[B3LYP-D4/C-PCM] the second intermediate in the aqueous cleavage of the Si-Si bond of Si(OH)-Si at a corner of a ten-atom cage cut from silicon and capped with H, as on a (111) face (a cluster model of silicon) by NH2O⁻, 3 further explicit waters, etchant at 1 mol/L, associative path; at this point: with the bond broken and a new group on the center: r(Si–Si_leaving) = 3.067 angstrom
[LAK on r2SCAN geometries] anatase TiO2 (I41/amd) with Hf on 3.12% of the Ti sites (9.1×10²⁰ cm⁻³), periodic array of neutral dopants, at the undoped r2SCAN lattice, no spin-orbit coupling (remark: not checked against measurements): number of mobile carriers per dopant in the bands of the host = 0.00
[HSE06 hybrid DFT] w-AlN, Alᵢ, M_tot = 1 μ_B at q = +2, M_tot = 0 μ_B at q = +1 (remark: one charge is never the lowest (negative U); such energies were too low in their lab check): vertical photoluminescence energy for electron capture at charge +2 = 0.84 eV, vertical absorption energy for exciting an electron from the defect at charge +1 to the conduction band = 3.41 eV, vertical optical emission energy, defect to valence band, charge +1 before capture = 2.19 eV, vertical photoionisation energy for hole release from charge state +2 = 4.75 eV
[r2SCAN meta-GGA] amorphous Ga-Zn oxide (Ga:Zn = 5:1), Ga atom (bonded to 4 O at 1.81 to 1.88 Å) (the highest in coupling of 4 such), defect-free, quenched sample 6 (remark: such values missed their lab check; a learned potential made the glass): nuclear quadrupole coupling constant C_Q of ⁷¹Ga = 24.5 MHz, EFG asymmetry parameter η = 0.23
[DD-PBE0 on HSE06 geometries] wurtzite GaN (P6₃mc), B_Ga–Fe_Ga, charge 0, spin 5/2, about C1 symmetry, nucleus: Ga with 4 N at 1.95 to 1.96 Å, 3.22 Å from the atom with the most spin: e²qQ/h for ⁶⁹Ga = -2.13 MHz, net unpaired spin inside the atomic Voronoi polyhedron = 0.010 electrons
[HSE06 hybrid DFT] near-interface indium dangling bond (backed by two phosphorus atoms and one oxygen atom) in a stack of Al₂O₃ on indium-terminated InP(001), 0.4 Å into the InP from interface 2, the lower cation-terminated (001) face of InP against Al2O3, total charge +1, reaction: In-H + H on an anion → bare In + H2 (remark: one path at one site in one model; not checked against measurements): E(initial) − E(neutral DB) − E(H₂, gas) − E(hole at InP VBM) = -1.94 eV, transition state energy (E_TS) with respect to the isolated neutral DB, gaseous H₂ and a hole at the InP valence band edge = -1.18 eV
[rev-vdW-DF2] SiHI₂ adsorbed on the Br-precovered (6.5 nm⁻²), Si-terminated (112) surface of tetragonal MoSi₂, surface cell area 1.24 nm² (remark: this method missed its lab check on clean surfaces; the surface itself rearranges; the layer rearranges into a higher form than its reference, and a lower one may exist; the layer has a lower arrangement that the search missed): formation energy taking HI(g), SiH₄(g) and H₂(g) as reference states = -1.55 eV
[HSE06 on r2SCAN geometries] amorphous InGaZnO4 of low density (5.24 g/cm³), Zn atom (bonded to 4 O; 3.59 Å from the defect) at an O vacancy with one H 2.3 Å away (charge +1; as H on metal; the missing O was bonded to 1 In, 1 Ga and 1 Zn; the metals nearest to the vacant site are In at 2.1 Å, Zn at 2.4 Å, Ga at 3.3 Å, In at 3.5 Å and Zn at 3.7 Å) (remark: such values missed their lab check; a learned potential made the glass; includes a lasting rearrangement of the glass): zinc-67 quadrupolar coupling C_Q = -32.9 MHz
[TASK on r2SCAN geometries] GaSb (F-43m) with Se on 3.12% of the Sb sites (5.5×10²⁰ cm⁻³), periodic array of neutral dopants, at the undoped r2SCAN+rVV10 lattice, no spin-orbit coupling (remark: the same calculation in HSE06 missed its lab check; the Fermi level is uncertain; the sampled k-points may miss some valleys): Fermi energy measured from the top of the valence band = 1.302 eV, shift of the absorption edge to higher energy = 0.470 eV
[DFT (PBEsol)] antipolar o-HfO₂ (Pbca) with 6.25% Sr cation substitution compensated by 3.12% vacancies on the O sublattice, -2% biaxial strain relative to the polar phase's (001) plane, lowest-energy orientation for this phase, one Hf₃₀Sr₂O₆₂ SQS cell (remark: not checked against measurements): calculated E_g (counting any defect levels) = 4.12 eV
[r2SCAN+rVV10] H-terminated Ge(111) (one H per top Ge) with 1.6 O per nm² adsorbed, 1.25 nm² surface cell: number of cleaved back bonds in the supercell = 0
[r2SCAN+rVV10] 4H-SiC(0001) with 1 ML of OH atop the surface Si atoms, band of the O-H stretch of hydrogen-bonded OH bonded to Si (the 3rd highest in wavenumber of 3 such; one mode per cell) at the reacting site after the step O-H* + Hf(NMe2)4 → O-Hf(NMe2)3* + HNMe2, cell area 1.0 nm² (remark: not checked against measurements; an idealized termination; the product may have lower forms): I_IR per cell (E ⊥ surface) = 640 km/mol
[HSE06 on r2SCAN geometries] amorphous oxide of In and Ga in the atomic ratio 1:5, Ga atom (bonded to 4 O; 3.22 Å from the defect) at interstitial H (charge +1; as a hydroxyl; nearest metals Ga at 2.3 Å, Ga at 2.5 Å, Ga at 2.6 Å, Ga at 3.0 Å and Ga at 3.2 Å) (remark: such values missed their lab check; a learned potential made the glass): nuclear quadrupole coupling constant C_Q of ⁷¹Ga = -20.6 MHz
[r2SCAN-D4/SMD//B3LYP-D4] breaking of the Si-O bond of Si(OH)₃-OH by the OH⁻ anion in aqueous medium, 2 extra explicit H2O, [etchant] = 1 M, associative pathway (remark: this method missed its lab check; the change with temperature is unreliable): log10 of the reaction rate per bond in 1/s from the Eyring equation at 80 °C with 1 M etchant = 5.7
[r2SCAN meta-GGA] F-43m AlAs host with tellurium incorporated at 1.56% of the arsenic lattice positions (3.4×10²⁰ cm⁻³), ordered doping, neutral -43m-symmetry centers, lattice parameters constrained to those of the undoped r2SCAN crystal (remark: not checked against measurements): mean radius R_1 of the first coordination shell of Te = 2.688 angstrom, off-centre displacement of tellurium = 0.00 angstrom, mean NN distance d_NN of the replaced atom (undoped host) = 2.459 angstrom
[r2SCAN meta-GGA] monoclinic HfO₂ (P2₁/c), Ca_Hf–Si_Hf, charge -2, atom: Ca with 7 O at 2.18 to 2.42 Å, part of the defect: ground-state partial charge on calcium from Bader analysis = 1.57 e